{"formula": "Ba2In3Bi2", "case": "film, in (100) orientation,, roughly 12 angstroms thick, using the ordered phase's crystallographic axes", "xc": "WC", "vacuum work function [eV]": 3.29}
{"formula": "monoclinic ordered Sc2S2.5Se0.5", "sg": "C2/m", "xc": "PBEsol", "volume per atom [A^3/atom]": 21.4}
{"formula": "tetragonal YInV2O8", "sg": "I-4m2", "case": "Sn substituting for vanadium (Sn_V) (site 2 of 2), 1 out of 6", "xc": "r2SCAN", "lattice constant a [Å]": 7.033, "lattice parameter c [Å]": 6.388, "average bond length at the dopant site (4 nearest neighbors) [Å]": 1.918, "relative variation of the volume per atom [%]": 3.123}
{"formula": "rhombohedral Ba2LaTaO6", "sg": "R-3", "case": "Sr substituting for La (Sr_La), 1 out of 4", "xc": "MACE-MPA-0 (machine-learned potential)", "substitutional energy [eV]": 2.37}
{"formula": "cubic Sr2TiRuO6", "sg": "Fm-3m", "xc": "r2SCAN", "volume per atom [A^3/atom]": 12.0}
{"formula": "Ga2Al2PAs3", "sg": "Cm", "case": "neutral As vacancy (site 4 of 4), 32-atom cell", "xc": "HSE06", "remark": "doubtful", "computed max. energy gap near EF [eV]": 0.862, "total magnetic moment per cell [μ_B]": 0.000, "maximum spin magnetic moment on a single atom [μ_B]": 0.000}
{"formula": "tetragonal Cs2TlVSe4", "sg": "I-42m", "case": "Pb substituting for Tl (Pb_Tl), 1 out of 4", "xc": "r²SCAN+rVV10", "total magnetic moment per cell [μ_B]": 1, "maximum spin magnetic moment on a single atom [μ_B]": 0.700}
{"formula": "triclinic bismuth(I) bromide (BiBr)", "sg": "P-1", "case": "Se substituting for Bi (Se_Bi) (site 3 of 4), 1 out of 16", "xc": "LDA", "remark": "doubtful: it includes the strain energy of another functional's geometry", "substitutional energy [eV]": 0.08}